Simulation summary

the gas-phase oxidative addition WCp2 + SiH4 → WH(SiH3)Cp2 was studied in PBE0-D3(BJ)//ωB97X-D3(BJ) (remark: the same calculation in ωB97M-V missed its lab check on activation energies; spin-contaminated; strong spin-orbit coupling is left out), where its enthalpy of activation at 298 K (singlet pathway, from separated reactants) equals 22.6 kJ/mol. the gas-phase reaction Zr(NHMe)(NMe2)3 → ZrH(NMe2)3 + HN=CH2 was studied in PBE0-D3(BJ) (remark: not checked against measurements; the saddle lies below the separated products), where its enthalpy of activation at 298 K (one step) equals 181.8 kJ/mol and its S_TS − S_reactants at 298 K and 1 bar, single step equals -19 J/(mol K). Within PBE0-D3(BJ), the gas-phase reaction Rh(hfac)(C2H4)2 + H2 → RhH(C2H4)2 + Hhfac (hfac: hexafluoroacetylacetonato) (remark: not checked against measurements; the saddle lies below the separated products; oxidative addition wasn't searched) is found to have an apparent enthalpy barrier of the single step at 298 K, relative to infinitely separated reactants of 98.3 kJ/mol and an entropy of activation at 298 K and 1 bar (elementary step, from separated reactants) of -97 J/(mol K). Within CCSD(T)//PBE0-D3(BJ), the gas-phase reaction SiH2(NMe2)2 + HF → SiHF(NMe2)2 + H2 (remark: not checked against measurements; the barrier from the reactants' complex may be much higher) is found to have an apparent enthalpy barrier of the single step at 298 K, relative to infinitely separated reactants of 106.4 kJ/mol.